Computed values

At the GGA-PBEsol level, NaAg$_4$Cl$_5$ (I4/mmm) shows an elastic-constant Debye temperature T$_D$ of 168.1 K. At the HSE06 hybrid DFT level, Mg2ScPb (P4/mmm) (on the lattice of Mg2ScSn) shows a theoretical E$_g$ of 0.00 eV. According to LAK, SnSiP$_2$ (I$\bar{4}$2d) has a theoretical E$_g$ of 0.00 eV. At the r2SCAN meta-GGA level, Cd$_2$InGa$_3$O$_8$ (R$\bar{3}$m) shows a formation enthalpy of -1.81 eV atom⁻¹. At the HSE06 hybrid DFT level, Y$_2$Sc$_2$GaN$_5$ (Immm) (on the lattice of Y2Sc2InN5) shows a theoretical minimum direct energy gap of 1.851 eV. According to PBEsol+SOC, RbLi₂Bi (Pmmn, no. 59) (remark: doubtful: differences from other cells or methods may come from unequal k-meshes, smearings or other settings) has a maximum zone-centre phonon frequency ω$_{max}$ of the modelled cell of 367.9 cm-1. At the HSE06 hybrid DFT level, HfNb2TaC4 (P2/m) shows a formation enthalpy of -0.82 eV atom⁻¹. According to PBEsol0, Cs$_2$MoOF$_5$ (I4mm) has a shear modulus (VRH average) of 5.60 GPa, an E$_{Hill}$ of 14.93 GPa, a C11 of 23.61 GPa, a C12 of 11.31 GPa, a C13 of 10.91 GPa and a C33 of 20.67 GPa. At the HSEsol level, HfMoTiN3 (P-3m1) shows a cell volume per atom of 10.1 Å^3/atom. According to r2SCAN+SOC, ScHfP$_2$ (P4/mmm) has a cell volume per atom of 18.2 Å^3/atom. At the LDA+U level, In$_2$MnZnF$_6$ (Fm$\bar{3}$m) (+2% biaxial strain in the (110) plane) shows a cell volume per atom of 14.0 Å^3/atom. At the GGA-PBEsol level, YGa$_3$O$_6$ (R3) shows an incompressibility of 179 GPa. According to r2SCAN+D3(BJ)-ATM+SOC, La$_2$CdCu (Amm2) has a cell volume per atom of 27.2 Å^3/atom. Measurements on BaTa2O6 (tetragonal, P4/mbm) find a band gap of 3.8 eV. According to N12, BaTa$_2$O$_6$ (Pbam) has a theoretical minimum direct energy gap of 3.747 eV. According to OFR2, Zr$_4$S$_5$Se$_3$ (Pm) has a direction-averaged hole mass m$_h$ (harmonic mean) of 0.461 m_e. According to r2SCAN meta-GGA, Mg$_6$Al$_2$N (Fm$\bar{3}$m) (on the lattice of Mg6Ga2N) has a ρ(300 K) of 12.3 micro-ohm cm.